Calculated properties

Crystal & Space group & System & Method & Remark & Result \\
\hline
Fe2Al & I4_1/amd & - & r2SCAN & - & length of lattice vector a 3.636 angstrom; lattice parameter c 22.64 angstrom; mass density 6.153 g/cm³; average nearest-neighbor distance 2.572 angstrom; shortest interatomic distance d_min 2.571 angstrom \\
rock-salt gadolinium phosphide & - & (001) surface plane, 11.3 Å thick film & LDA & - & electronic DOS in a window of about ±0.2 eV centered on the Fermi energy 0.107 states/eV per atom; largest local spin magnetic moment μ_spin 7.107 Bohr magnetons \\
Zr2CuAl5 & Pbam & Hf_Zr, 1 out of 8 & r2SCAN+SOC & - & substitution energy E_sub 0.35 eV \\
Ca2LaY & P4mm & (110) surface plane, 5.3 Å thick film & r2SCAN+SOC & - & work function Φ 2.75 eV \\
Sr2Rh3AgSb4 & P-4m2 & Rh_Sb^{×} (site 2 of 3), relative to the pure elements, supercell of 30 atoms & r2SCAN & - & defect formation energy 1.42 eV \\
Ti2GaC MAX phase & - & (11-20) surface plane, 7.6 Å thick film & r2SCAN & - & electronic DOS in a window of about ±0.2 eV centered on the Fermi energy 0.725 states/eV per atom \\
Y3Ru2Al9 & Immm & V_Y^{×} (17-fold site), relative to the pure elements, supercell of 42 atoms & optB86b-vdW & doubtful: it includes the strain energy of another functional's geometry & defect formation energy 4.18 eV \\
Mg12In3Ga & P4/mmm & Zn substituting for Mg (site 4 of 5), 1 in 48 & MACE-MPA-0 (machine-learned potential) & - & substitution energy E_sub 0.12 eV \\
InGa5Al2N8 & P-4m2 & Si_N (next to 1 Al and 3 Ga), 1 out of 16 & optB86b-vdW & - & net spin magnetic moment per cell 0.989 Bohr magnetons; largest local spin magnetic moment μ_spin 0.169 Bohr magnetons \\
Ti3Sn & Pm-3m & Li_Sn, 1 out of 8 & r2SCAN & - & length of lattice vector a 4.141 angstrom; average distance from the dopant site to its 12 nearest neighbors 2.922 angstrom; per-atom volume change ΔV/V0 -0.992 % \\
Co3Al4 & R3m & (11-20) surface plane, 6.8 Å thick film & PBEsol & - & electronic DOS in a window of about ±0.2 eV centered on the Fermi energy 0.827 states/eV per atom; spin polarisation in the vicinity of the Fermi level -42.74 %; largest local spin magnetic moment μ_spin 1.544 Bohr magnetons \\
OsGe & P2_13 & - & GW (G₀W₀@PBEsol) & - & median optical transition energy 3.195 eV \\
Cu2In3Ga3P4S4 & I222 & - & SOGGA11 & - & volume per atom 21.5 Å3/atom \\
La3NiInSbS6 & P1 & middle impurity pair & PBEsol & not the ground state; doubtful: the reference from which the result counts may be unsound & pairwise interaction energy ΔE_int (positive = repulsive) -2.454 eV \\
Lu2Pt & Pnma & (010) surface plane, 9.2 Å thick film & vdW-DF-C09 & - & work function Φ 2.72 eV \\
Mn2Fe2PdPt5Ni6 & Fmm2 & - & PBEsol & - & magnetic moment per atom 1.18 μ_B/atom \\
MgCd3Zn2Te2S4 & Cm & - & PBEsol & - & formation energy from the elements -0.67 eV/atom \\
NiAs-type ScTe & P63/mmc & Mg substituting for Sc, 25% Mg & HSE06 & - & electronic DOS in a window of about ±0.4 eV centered on the Fermi energy 0.431 states/eV per atom \\
B6Sb & R-3m & - & PBEsol & - & length of lattice vector a 6.439 angstrom; lattice parameter c 11.98 angstrom; mass density 4.324 g/cm³; average nearest-neighbor distance 1.811 angstrom; average distance d_avg from Sb to the 3 nearest atoms 2.164 angstrom \\
MgMnHfSe4 & Imma & - & r2SCAN & - & largest local spin magnetic moment μ_spin 4.501 Bohr magnetons \\
beta-gallium selenide & P6_3/mmc & Bi_Se, 1 out of 16 & rSCAN & doubtful & net spin magnetic moment per cell 0.392 Bohr magnetons; largest local spin magnetic moment μ_spin 0.148 Bohr magnetons \\
ZnInAsTe & R3m & Bi substituting for Te, 1 in 7 & LAK & doubtful & net spin magnetic moment per cell 0.250 Bohr magnetons; largest local spin magnetic moment μ_spin 0.094 Bohr magnetons \\
Mo2FeB2 & P4/mbm & Zn substituting for Fe, 1 in 6 & PBEsol & - & electronic DOS in a window of about ±0.4 eV centered on the Fermi energy 0.557 states/eV per atom; spin polarisation in the vicinity of the Fermi level -21.60 %; net spin magnetic moment per cell 8.644 Bohr magnetons; largest local spin magnetic moment μ_spin 1.672 Bohr magnetons \\
Mg2Y2Cu & C2/c & - & r2SCAN & - & length of lattice vector a 8.469 angstrom; b lattice parameter 13.64 angstrom; lattice parameter c 5.515 angstrom \\